{"formula": "amorphous SiO2 with 4.1 OH per nm²", "case": "reaction [C4H9O3P]H* + MoCl5 → [C4H9O3P]MoCl4* + HCl at a full inhibitor layer of butylphosphonic acid (bound by BuPO3H2 + OH* → PC4H10O3* + H2O; 3.4 per nm²), 1.45 nm² cell", "xc": "r2SCAN+rVV10", "remark": "an unconfirmed saddle; one patch of a glass that a learned potential made; the slab has a lower form", "reacting H-Cl distance at the transition state [Å]": 1.49, "reacting Mo-O distance at the transition state [Å]": 2.10, "reacting O-H distance at the transition state [Å]": 1.31, "reacting Mo-Cl distance at the transition state [Å]": 2.57}